Computed values

1. MgCd3Zn2O6 (space group Cm), Mn substituting for Zn (Mn_Zn) (site 1 of 2), on 1 of 4 sublattice sites: r2SCAN+rVV10 calculated width of the largest electronic gap close to EF 0.255 eV, calculated HOMO-LUMO gap 0.000 eV